At the HISS level, substitutional N on an O site with added F near the amorphous SiO$_{2}$/amorphous InGaZnO$_{4}$ interface (d$_{int}$ = 3.0 Å (in a-InGaZnO$_{4}$, from interface #1)) (remark: one site in one model; includes a wider rearrangement of the stack; its depth differs with its charge; not checked against measurements) shows a binding energy (positive if bound) relative to a free F atom (charge +1 before and after) of 3.30 eV. According to DFT-r2SCAN, the F-decorated V_O near the interface between amorphous Al$_{2}$O$_{3}$ and the ($\bar{2}$01) face of β-Ga$_{2}$O$_{3}$ (d$_{int}$ = 0.7 Å (in a-Al$_{2}$O$_{3}$, from interface #2)) (remark: one site in one model; a lower structure may be missing; not checked against measurements) has a binding energy (positive if bound) relative to a free F atom (Fermi level at the VBM of β-Ga2O3) of 3.61 eV and a binding energy (positive if bound) relative to a free F atom (Fermi level at mid-gap of β-Ga2O3) of 5.12 eV.